DFT results

1. RuO2/o-Hf0.5Zr0.5O2/RuO2 stack in short circuit ((001)-oriented Pca2_1 film, O-terminated (100) electrodes), 8 cation planes thick, ordered alloy, rutile RuO2 strained to fit the film, abrupt single-domain model, polarization counted from cubic fluorite, with 1/2 O removed for each outermost cation at its top interface, polarized toward the top interface, polarity named as it started, at the interface that the polarization points away from: r²SCAN+rVV10 (remark: not checked against measurements; the film didn't stay uniform, so its phase and any polarization are only the starting ones; the relaxation didn't fully converge; an electrode reconstructed; the film reconstructed here) density of atomic contacts across the interface between film-side Hf and electrode-side O 6.3 per nm², minimum distance between Hf in the film and O in the electrode 2.05 Å, mean contact distance between the film's hafnium and the electrode's oxygen atoms 2.20 Å, density of atomic contacts across the interface between film-side Zr and electrode-side Ru 7.6 per nm², minimum distance between Zr in the film and Ru in the electrode 2.94 Å, mean contact distance between the film's zirconium and the electrode's ruthenium atoms 3.29 Å